DFT results

CCSD(T)//ωB97X-D3(BJ) predicts that cleavage of the TaOCl–Cl bond in gas-phase TaOCl2 (remark: not checked against measurements; a ground state's spin is unsure; lacks the spin-orbit correction) has a BDE at 0 K of 5.34 eV.
rev-vdW-DF2//r2SCAN+rVV10 predicts that an inhibitor layer of aniline (bound by aniline → C6H6N* + H*) on pristine amorphous HfO2 (1.19 nm² supercell) (remark: r2SCAN+rVV10 missed its lab check on layers' densities and losses; one patch of a glass that a learned potential made) has a full-layer coverage, until sites run out or further molecules gain over 0.5 eV less than the first of 1.7 molecules per nm².
ωB97M-V//ωB97X-D3(BJ) gives the gas-phase reaction HfCp2Cl2 + cyclo[NHSiH2NHSiH2] → Hf(cyclo[NSiH2NHSiH2])Cp2Cl + HCl (second reactant: a molecular model of a silazane ring of two Si; surface modeled: silicon nitride) (remark: not checked against measurements; a structure keeps a stray imaginary mode) a ΔH_r(T = 298 K) of 65.0 kJ mol⁻¹, a ΔG_r at 1 bar and 100 °C of 77.4 kJ mol⁻¹, a ΔG_r at 1 bar and 200 °C of 81.2 kJ mol⁻¹, a ΔG_r at 1 bar and 300 °C of 85.0 kJ mol⁻¹ and a ΔG_r at 1 bar and 400 °C of 88.8 kJ mol⁻¹.
LAK + Boltzmann transport gives Al-terminated θ-CuAl2(110) with a flat, clean surface (termination with the outermost layer 0.77 Å above the (Cu) layer beneath it, primitive surface unit cell) (remark: the same calculation in r2SCAN missed its lab check on pure metals) a complement of the specularity parameter, 1 - p (0 for specular scattering) of 0.241, a current-direction-averaged slope of film resistivity versus inverse thickness per surface, thick-film limit of 3.24 μΩ cm nm, a thickness-normalized surface resistivity contribution, Δρ·t per surface, thick film, [001] current direction of 2.20 μΩ cm nm, a thickness-normalized surface resistivity contribution, Δρ·t per surface, thick film, [1-10] current direction of 4.26 μΩ cm nm, an unrelaxed 1 − p, with p the Fuchs specularity parameter (0 for specular reflection) of 0.343 and a Δρ·d per surface, thick-film limit, p = 0 of 13.44 μΩ cm nm.
RPBE gives the Σ11 (554)/(-1-18)[1-10] asymmetric tilt grain boundary in bcc Mo (remark: the same calculation in r2SCAN missed its lab check) a σ_GB (grain boundary energy) of 1.925 J/m2.
r2SCAN-D4//ωB97X-D3(BJ) predicts that the gas-phase formation of In(C2H5)Cl2 and Al(C2H5)2Cl from InCl3 and Al(C2H5)3 via ligand exchange (remark: not checked against measurements; the saddle lies below the separated products; part of the path wasn't followed, so the barrier may be higher) has an enthalpy of the singlet transition state relative to the separated reactants at 298 K of -120.7 kJ mol⁻¹.
harmonic transition-state theory on r2SCAN+rVV10//rev-vdW-DF2 predicts that CCCHCHO* dissociation to CCCHCO* + H* at the (111) surface of copper (remark: the same calculation in rev-vdW-DF2 missed its lab check on barriers) has a log10(k_f/s⁻¹) at 200 °C of 1.5, a log10(k_f/s⁻¹) at 300 °C of 3.6, a log10(k_f/s⁻¹) at 400 °C of 5.1 and a log₁₀(k_−1/s⁻¹), reverse step, per site with θ = 1 for each reacting adsorbate, T = 300 °C of 8.6.
r2SCAN gives a Ti interstitial (Ti_i) in ceria (CeO2) (remark: this charge state isn't settled) a distance between Ti and its nearest neighbor O in the +5 charge state of 1.87 Å.
r2SCAN+rVV10 gives a freestanding Ga2O3 membrane with (001) faces and 6 cation layers, taken from the β polymorph (C2/m) (2×1 slab supercell, top and bottom each binding 5 H2O per 37 Å² cell, (hkl) in the 12.2 × 3.0 × 5.8 Å setting) (remark: not checked against measurements; some molecules are loosely bound and turn easily; sensitive to the arrangement of H) an absolute vacuum-level difference between the two surfaces of 0.00 eV and an IP − IP_bare (each from the bulk valence band edge and averaged over both faces) of -1.44 eV.
r2SCAN on r2SCAN+rVV10 geometries predicts that an O atom (in O2; bonded to O, and to 2 Ir of the surface) of reacted O3 (split into O2 (on Ir) and O (on Ir)) on Ir(111), with a quarter layer of O in fcc hollows (2×2) (coverage 0.98 per nm²) (remark: other products may be lower) has a ground-state Bader charge of O of -0.38 e, a net Bader charge of the core-ionized oxygen atom, core-hole charge included of -0.33 e and a Bader electron gain ΔN of the adsorbate in response to core ionization (overestimates the transferred charge) of 0.87.
ωB97M-V/SMD//B3LYP-D4 predicts that the oxidation of the Ge–Si bond in the SiGe cluster model GeF3-SiH3 by H2O2 in aqueous solution (microsolvated by 3 additional H2O, c(etchant) = 1 mol/L, oxidation in multiple steps) (remark: this method missed its lab check) has an electronic energy of the reactant complex relative to the isolated reactants of -34.5 kJ mol⁻¹, an electronic energy of the intermediate relative to the separated reactants (with the bond broken and nothing in its place) of -119.2 kJ/mol, an electronic energy of the second transition state relative to the separated reactants (Ge-O forms, O-O breaks and H transfer) of -41.3 kJ/mol and a relative electronic energy of the product complex (separated reactants set to zero) of -515.8 kJ mol⁻¹.
rev-vdW-DF2 predicts that 4L MoS2 (AbA/BcB/CbC/BcB) (atomic planes listed from the bottom, A/B/C for anions and a/b/c for cations) (remark: not checked against measurements) has a valence band maximum with respect to the top-surface vacuum level of -5.571 eV and an E_CBM − E_vac (top side) of -4.587 eV.
LAK on r2SCAN geometries predicts that an O atom (neighbours Ga at 1.85 Å (which has 4 O), Zn at 1.97 Å (4 O), Zn at 2.05 Å (4 O), Zn at 2.24 Å (4 O); H at 1.86 Å; 1.87 Å from the defect) at interstitial H (charge 0; as H on metal; nearest metals Zn at 1.8 Å, Zn at 2.3 Å, Zn at 2.3 Å, Ga at 2.3 Å and Ga at 2.5 Å) in In-Ga-Zn oxide (amorphous, 4:1:1 metal atomic ratio) (remark: a learned potential made the glass; the structure isn't a minimum in HSE06; this form is never the stable one in HSE06) has a s-channel spin population in the atom's projector augmented-wave sphere of 0.009 electrons and a p-electron spin moment of the atom within its PAW sphere of 0.183 electrons.
rev-vdW-DF2 gives the reaction CH3NHC* → CH3NC* + H* on Si-terminated MnP-type RhSi(011) (axes b < a < c) a r(N···H) of the scissile bond in the transition structure of 1.56 Å, a ν‡ (magnitude of the imaginary frequency, fixed slab) of 773 cm⁻¹, a net QTAIM charge on the adsorbate in the transition state of -0.62 e and a ZPE correction to E_a,fwd of -0.22 eV.
r2SCAN gives cubic rocksalt (B1) GaN with magnesium and silicon substituting 8.33% and 8.33% of the cations, respectively (no applied stress, one SQS realization with cell contents Ga40Mg4Si4N48) (remark: not checked against measurements) an a of 4.202 Å.
r2SCAN+rVV10//rev-vdW-DF2 predicts that tau-Co23B6 (remark: not checked against measurements; a lower electronic state may exist) has a free energy of formation at 200 °C from harmonic phonons of -0.120 eV atom⁻¹, a free energy of formation at 300 °C from harmonic phonons of -0.121 eV atom⁻¹ and a free energy of formation at 400 °C from harmonic phonons of -0.122 eV atom⁻¹.